Computed values

HISS predicts that the (001) surface plane of Mg2PdSn2 (I41/amd, tetragonal) (19.6 Å thick) has a vacuum work function of 4.14 eV.

TM gives the point defect Al_Sn in MgAg2Sn (P4/mmm, tetragonal) (substituted fraction x = 1/8) a DOS near EF (about ±0.4 eV) of 0.299 states/eV per atom.

DFT (LDA) predicts that LaIr2 (Fd-3m) has a calculated band gap Eg of 0.00 eV. Experimentally, it has a band gap of 0 eV (a metal, no gap).

PBEsol+DMFT predicts that the point defect Sn_Mo in W3MoCrN5 (P3m1, trigonal) (substituted fraction x = 1/4) has a largest long-lived d-shell local moment in the paramagnetic state of 1.189 Bohr magnetons and a largest instantaneous d-shell magnetic moment of 2.295 Bohr magnetons.

DFT-r2SCAN predicts that the neutral point defect V_Hg in MgCd2HgSe4 (Pmm2, orthorhombic) (32-atom supercell) has a calculated widest gap in the density of states around EF of 1.202 eV and a calculated ε(lowest unoccupied) − ε(highest occupied) of 0.000 eV.

DFT-r2SCAN predicts that TaAg5Pt3 (Imm2, orthorhombic) has a DOS near EF (about ±0.4 eV) of 0.454 states/eV per atom.

DFT-PBEsol gives the point defect La_Sc (site 1 of 2) in Sc3Te4 (Cmmm, orthorhombic) (substituted fraction x = 1/12) a substitutional energy of -0.16 eV.

DD-RSH-CAM gives C substituting for O in LiNbO3-type ZnSnO3 (R3c) (1 in 24) a calculated widest gap in the density of states around EF of 3.365 eV, a calculated ε(lowest unoccupied) − ε(highest occupied) of 3.365 eV, a total spin magnetic moment of the cell of 2 Bohr magnetons and a largest on-site spin moment of 0.807 Bohr magnetons. In the lab, undoped ZnSnO3 (R3c) shows a band gap of 3.4 eV.

DFT-r2SCAN predicts that the neutral point defect V_Pd in PdAu6 (P4/mmm, tetragonal) (28-atom supercell) has an average outward displacement of the defect's nearest neighbors of -0.036 Å and a maximum displacement of a host atom from its unrelaxed position of 0.069 Å.

DFT-HSE06 gives Cd substituting for Hg in NiHgF6 (R-3) (1 in 4) a calculated widest gap in the density of states around EF of 3.164 eV and a calculated ε(lowest unoccupied) − ε(highest occupied) of 3.164 eV.

DFT-r2SCAN gives YPt2Ni3 (P6/mmm, hexagonal) an a of 5.042 Å, a lattice parameter c of 4.182 Å, a crystal density of 11.82 g cm⁻³, an average nearest-neighbour interatomic distance of 2.595 Å and an average nearest-neighbor distance around Y (CN = 18) of 3.154 Å.

SOGGA predicts that the (100) surface plane of Mg2InBi (Pmmn, orthorhombic) (10.5 Å thick) (remark: doubtful: the cells may differ in a second way, such as a distortion that only some of them made, so their differences needn't come from the stated change) has a DOS near EF (about ±0.2 eV) of 0.426 states/eV per atom.